Simulation summary

DFT-LDA run on HfMo3N4 (space group P4/mmm) finished: electronic density of states near the Fermi level (within about 0.2 eV) = 0.636 states/eV per atom
rev-vdW-DF2 run on ordered W0.25Mo0.75O3 (space group Pm), +2% biaxial strain in the (001) plane finished: volume = 13 Å^3/atom
PET-OMat-S+D3(BJ) (machine-learned potential) run on In3P2As (space group Cc), -0.5% uniaxial strain along [001] finished: volume = 26 Å^3/atom
HSE06@PBE run on KLaZr2O6 (space group Pmm2) finished: computed smallest direct gap = 5.643 eV